Compound	Symmetry	Theory	C 2p orbital occupancy per atom	Occupied C 2p band center relative to the valence band maximum [eV]	I 5p orbital occupancy per atom	Occupied I 5p band center relative to the valence band maximum [eV]
triclinic C₉H₂₁CuIN₃	P-1	r2SCAN+rVV10	2.9	-6.38	5.5	-2.77